Calculated properties

fluorinated m-HfO2(-111) slab with 18.3 F atoms per nm² of surface, surface Hf atom (bonded to 3 O and 5 F; 2.1 Å below the adsorbate-free surface's top heavy atom) beside intact adsorbed HfCl4, surface coverage 0.76 nm⁻² / r2SCAN ΔSCF on r2SCAN+rVV10 geometries (remark: its lab check passed, but had no case like this; the surface is metastable, as it has a lower form; partly dissociated, with a bond stretched by over 18%; its calibration, in a metal, may not carry over; a bond of the surface opens; less sure for a transition metal in a compound) / Hf 4f7/2 XPS binding energy referred to the vacuum level of the surface before adsorption and calibrated to a single measured peak: 24.93 eV